{"formula": "B2NAs", "sg": "P-4m2", "case": "-2% biaxial strain in the (001) plane", "xc": "r2SCAN+rVV10", "E_strain [meV atom⁻¹]": 11.61, "mean biaxial stress (tension positive) [GPa]": -9.879}
{"formula": "rock-salt CaO", "sg": "Fm-3m", "case": "+1.6% uniaxial strain along [111], other dimensions held", "xc": "rigid-ion Morse (force field)", "E_strain [meV atom⁻¹]": 1.940, "axial stress under uniaxial loading (tensile positive) [GPa]": 2.838}
{"formula": "cubic BAs", "sg": "F-43m", "case": "+0.8% biaxial strain in the (111) plane", "xc": "PET-OMat-S (machine-learned potential)", "E_strain [meV atom⁻¹]": 1.755, "mean biaxial stress (tension positive) [GPa]": 2.542}
{"formula": "B2NP", "sg": "Cm, #8", "case": "-0.75% axial strain in the [010] direction", "xc": "PBE+D3", "E_strain [meV atom⁻¹]": 0.913, "axial stress under uniaxial loading (tensile positive) [GPa]": -3.649}
{"formula": "C", "sg": "R-3m, #166", "case": "(0001) in-plane biaxial strain of -3%", "xc": "DFT (LDA)", "E_strain [meV atom⁻¹]": 68.38, "mean biaxial stress (tension positive) [GPa]": -44.21}
{"formula": "antifluorite Na2Te", "case": "-1% axial strain in the [001] direction", "xc": "DFT-PBE", "E_strain [meV atom⁻¹]": 0.391, "axial stress under uniaxial loading (tensile positive) [GPa]": -0.270}
{"formula": "InN", "case": "(0001) plane strained biaxially by +3%, remaining dimensions unchanged", "xc": "DFT-PBEsol", "E_strain [meV atom⁻¹]": 24.98, "mean biaxial stress (tension positive) [GPa]": 8.477}
{"formula": "Mo", "sg": "Im-3m", "case": "+1.5% shear strain between [001] and [110]", "xc": "DFT-r2SCAN", "remark": "doubtful", "E_strain [meV atom⁻¹]": 1.095}